Q: What does r²SCAN give for NaCoTiO₄ (space group P2₁/m, monoclinic)?
A: The incompressibility is 93 GPa.